Computed values

Q: What does rev-vdW-DF2 give for the CH2C(C)CC/Ru(0001) adsorption system?
A: The adsorbate net charge from Bader charge analysis is -1.14 e, the Δφ on adsorption at 1.02 nm² per adsorbate is -0.34 eV and the highest adsorbate normal-mode frequency (harmonic approximation) is 3132 cm^-1.

Task: estimate the rev-vdW-DF2//r2SCAN+rVV10 result for the etch step *TiCl + HCl(g) → *TiCl-Cl + H (on 1 O) (HCl splitting its H-Cl bond) on chlorine-terminated rutile TiO2 (110) facet with 2.6 bridging and 2.6 singly coordinated Cl per nm² (1.15 nm² cell) (remark: not checked against measurements; includes the strain of a crowded layer; sensitive to the slab's thickness).
Answer: adsorption energy of the reactant in the initial state, negative when bound -0.56 eV

Task: estimate the HSE06 ΔSCF on r2SCAN+rVV10 geometries result for a C atom (in C2F3O2; bonded to 3 F and C) of reacted CF3COOH (split into C2F3O2 (on Al) and H (on O)) on amorphous Al2O3 with 7.2 OH per nm² (coverage 0.90 per nm²) (remark: its lab check passed, but had no case like this; one small patch, and a learned potential made the glass; the surface is metastable, as it has a lower form; other products may be lower).
Answer: C 1s XPS peak position on a binding-energy scale zeroed at the adsorbate-free surface's vacuum level and calibrated with one measured line 298.03 eV

Q: What does scalar-relativistic r2SCAN give for the isolated neutral P–As diatomic system (lowest electronic state found, the interaction energy over the bare nuclei's repulsion) (remark: not checked against measurements)?
A: The Coulomb screening function at an internuclear distance of 0.5 Å is 0.0696, the Coulomb screening function at an internuclear distance of 0.6 Å is 0.0469, the Coulomb screening function at an internuclear distance of 0.7 Å is 0.0313, the Coulomb screening function at an internuclear distance of 0.8 Å is 0.0217, the Coulomb screening function at an internuclear distance of 0.9 Å is 0.0156 and the Coulomb screening function at an internuclear distance of 1 Å is 0.0113.

Task: estimate the ωB97M-V/SMD//B3LYP-D4 with no outer waters result for the aqueous conversion of [Zn(NO3)(OH)(H2O)3] (distorted octahedral, singlet, ligand bound by 2 O) to [Zn(NO3)(OH)(H2O)2] (tetrahedral, singlet, ligand bound by 1 O) (balanced by liquid water; ligand, in any protonation state: nitrate) (remark: not checked against measurements).
Answer: standard Gibbs free energy change at 25 °C -4.6 kJ/mol

Task: estimate the DFT-PBEsol result for a rutile-type TiO2–HfO2 superlattice with (100) interfaces (1 and 3 cation planes in turn, stress-free, space group P2, the ideal rutile cell's axes) (remark: the same calculation in PBEsol on the r2SCAN+rVV10 structure missed its lab check).
Answer: ε∞,aa 4.98, ε∞ along b 5.02 and high-frequency dielectric constant along c 5.39

Task: estimate the transition-state theory on optB88-vdW//r2SCAN+rVV10 result for the reaction AlCl3 → AlCl2* + Cl* at a full inhibitor layer of (dimethylamino)trimethylsilane (bound by SiMe3(NMe2) → SiC5H14N* + ½ H2; 2.0 per nm²) on clean W(110) (1.48 nm² cell, gas at 10 Pa) (remark: not checked against measurements; from a constrained structure, not a true saddle; the inhibitors move aside, over an unknown barrier; the top may be a constrained point on the way into the layer; with estimated vibrations).
Answer: Arrhenius activation energy referenced to the adsorbed state at 250 °C 0.65 eV, log10 k_fwd (k_fwd in s⁻¹, adsorbed reactant) at 250 °C 6.4 and log10 of the reaction probability at 250 °C 0.0

Task: estimate the ωB97X-D3(BJ) result for gaseous Sb(SiH3)3⁻ (doublet, anion of: tris(silyl)antimony).
Answer: zero-point energy EZP 1.965 eV

Task: estimate the LC-ωPBE-D3(BJ)/SMD//B3LYP-D4 result for the cleavage of the Al–N bond by H2SO4 in water for the Al(OH)2(H2O)-NHAl(OH)2(H2O) cluster model of AlN (3 further explicit waters, etchant at 1 mol/L, its parts already together, a path on which the metal first binds the new group) (remark: this method missed its lab check; the change with temperature is unreliable; the metal has fewer neighbors than in many solids, so may react far more easily than its film; the metal may hold too few waters; ωB97M-V's barriers on metals are below measured ones; forms with a further bridge, which can be much lower, were left out).
Answer: log10 of the pseudo-first-order Eyring rate constant per bond in s⁻¹ at 80 °C and 1 mol/L preassociated etchant -0.6 and log10 of the pseudo-first-order Eyring rate constant per bond in s⁻¹ at 160 °C and 1 mol/L preassociated etchant 2.2

Task: estimate the ωB97M-V//ωB97X-D3(BJ) result for the gas-phase dissociative ionization e⁻ + MgH(tBu) → MgH⁺ + tBu + 2 e⁻ (remark: not checked against measurements).
Answer: thermodynamic energy threshold E_thr at 0 K 8.94 eV

Q: What does r2SCAN+rVV10 give for a C atom (bonded to H, 2 C and Hf) of intact adsorbed HfCp(NMe2)3 on bare RuAl(110) (coverage 1.00 per nm²) (remark: partly dissociated, with a bond stretched by over 18%; at best metastable, as a reacted form is lower)?
A: The C-H bond distance is 1.11 Å, the d_C-C is 1.52 Å, the C-Hf bond distance is 2.28 Å and the height relative to the topmost heavy atom of the surface before adsorption is 2.5 Å.

Task: estimate the r2SCAN+rVV10 result for (Be, O)-codoped rock-salt GaN with 8.33% of the cations replaced by Be and 8.33% of the anions by O (stress-free, one quasi-random Ga44Be4N44O4 cell).
Answer: effective number of nearest neighbors of Ga 5.9, mean bond length around Ga 2.093 Å, effective number of nearest neighbors of Be 3.0, mean bond length around Be 1.715 Å, effective number of nearest neighbors of N 5.4 and mean bond length around N 2.054 Å